DFT results

According to r2SCAN with a full core hole, an O atom (neighbours Ga at 1.85 Å (which has 4 O), Ga at 1.93 Å (5 O), Zn at 2.12 Å (4 O), In at 2.25 Å (6 O); 3.6 Å from the defect) at an O vacancy (charge 0; the missing O was bonded to 2 In and 1 Ga; nearest metals In at 1.7 Å, In at 1.8 Å, Ga at 2.2 Å, Ga at 2.9 Å and In at 3.4 Å) in low-density a-InGaZnO₄ (ρ = 5.24 g/cm³) (1 eV smearing, energy calibration from the experimental ZnO peak position) (remark: such values missed their lab check; a learned potential made the glass) has an O K-edge absorption onset at a cross section of 0.25 Mb of 532.26 eV, a center of gravity of the O K-edge absorption from 528 to 548 eV of 538.78 eV, an oxygen K-edge absorption peak energy (1st of 4 peaks) of 533.8 eV, an O K-edge absorption peak energy (2nd of 4 peaks) of 537.9 eV, an O K-edge photoabsorption peak location (no. 3 of 4) of 540.6 eV and an energy of the 4th of 4 peaks in the oxygen K-edge X-ray absorption spectrum of 544.3 eV.

At the r2SCAN with half a core hole level, an O atom (neighbours Ga at 1.88 Å (which has 4 O), Zn at 1.95 Å (4 O), Zn at 1.99 Å (4 O), Zn at 2.01 Å (5 O)) in a-Ga-Zn-O (cation ratio Ga:Zn = 1:5) (sample 3, generated by quenching, no defect introduced, smeared by 1 eV, energy axis anchored to the peak position measured for ZnO) (remark: such values missed their lab check; a learned potential made the glass) shows an O K-edge absorption onset at a cross section of 0.25 Mb of 532.53 eV, a center of gravity of the O K-edge absorption from 528 to 548 eV of 539.50 eV, an oxygen K-edge absorption peak energy (1st of 4 peaks) of 534.6 eV, an O K-edge absorption peak energy (2nd of 4 peaks) of 537.9 eV, an O K-edge photoabsorption peak location (no. 3 of 4) of 540.1 eV and an energy of the 4th of 4 peaks in the oxygen K-edge X-ray absorption spectrum of 544.3 eV.